{"formula": "tetragonal Al₂Zn₃Zr", "sg": "P4/mmm", "xc": "r2SCAN", "bulk modulus K [GPa]": 102}
{"formula": "orthorhombic Co₂OsSbSc₁₂Si₂", "sg": "Immm", "xc": "r2SCAN", "site magnetic moment (max.) [μ_B]": 0.58, "saturation magnetic polarisation J_s [T]": 0.00, "energy advantage of parallel spin alignment over the best alternative arrangement [meV per magnetic atom]": -4.9}